* bare (110)-oriented molybdenum surface, surface Mo atom (bonded to 10 Mo, and to Mo and Cl of the adsorbate; level with the adsorbate-free surface's top heavy atom; one of 3 alike) beside the adsorbed product of the step MoCl5 → MoCl4* + Cl*, at a coverage of 0.89/nm²: r²SCAN on r²SCAN+rVV10 geometries (remark: the product may have lower forms) Bader charge of Mo (ground state) 0.19 e, Bader charge of Mo (with the core hole, counting its charge) -0.27 e, range of the initial-state Mo 3d5/2 shifts over the like atoms (highest less lowest) 0.34 eV